Pt4SeS7 (P3m1, No. 156), nanosheet, 2 layers
functional: r2SCAN+D3(BJ)
cleaving energy: 0.45 J/m2

Fe (Im-3m, No. 229), (110) facet, 13.6 Å film
functional: DFT (LDA)
surface energy γ: 3.14 J/m2
measured: Fe (Im-3m): mean surface energy 2.1 J/m² (generally measured just below the melting point)